{"compound": "B2 CdAu(110) surface", "space_group": "Pm3̄m, cubic", "method": "r2SCAN meta-GGA", "surface energy [J/m²]": 0.78}
{"compound": "Pt₃Ba(101̄7) surface", "space_group": "R3̄m, rhombohedral", "method": "r2SCAN meta-GGA", "surface energy [J/m²]": 1.06}
{"compound": "SnLuBaSe(010) surface", "space_group": "Cmcm, orthorhombic", "method": "r2SCAN meta-GGA", "surface energy [J/m²]": 0.31}
{"compound": "SnYLi(100) surface", "space_group": "F4̄3m, cubic", "method": "DFT (PBE)", "surface energy [J/m²]": 0.75}
{"compound": "Lu", "space_group": "P63/mmc", "system": "(10-10) surface", "method": "DFT (PBE)", "surface energy [J/m²]": 1.08}
{"compound": "BiAgBa(101̄1) surface", "space_group": "P6₃/mmc, hexagonal", "method": "r²SCAN+rVV10", "surface energy [J/m²]": 0.68}
{"compound": "LaRhSb", "space_group": "F-43m", "system": "(100) surface", "method": "r2SCAN meta-GGA", "surface energy [J/m²]": 0.69}
{"compound": "2H-cadmium(II) iodide(011̄2) surface", "space_group": "P3̄m1, trigonal", "method": "rev-vdW-DF2", "surface energy [J/m²]": 0.18}
{"compound": "PbCuLa(101̄3) surface", "space_group": "P6₃/mmc, hexagonal", "method": "r²SCAN+rVV10", "surface energy [J/m²]": 1.16}
{"compound": "HfLu₃CN₃(011̄8) surface", "space_group": "R3m, rhombohedral", "method": "r2SCAN meta-GGA", "surface energy [J/m²]": 1.42}
{"compound": "CsHf3Sb2", "space_group": "P4/mmm", "system": "(001) surface, another cut", "method": "r²SCAN+rVV10", "surface energy [J/m²]": 0.79}
{"compound": "InSbO4", "space_group": "P2/c", "system": "(10-1) surface", "method": "r²SCAN+rVV10", "surface energy [J/m²]": 1.58}